Calculated properties

compound, space group, case, method, lattice parameter c [Å], crystallographic density D_x [g cm⁻³], mean NN distance [Å], minimum first-shell distance around Pb [Å], longest Pb–X distance (X = first-shell neighbor) [Å], mean lateral strain ε_lat [%]
rhombohedral KNaPb2Br6, R3, [1-100] axis strained uniaxially by +2.4%, DFT (r2SCAN), 20.39, 4.382, 3.033, 3.006, 3.078, -0.976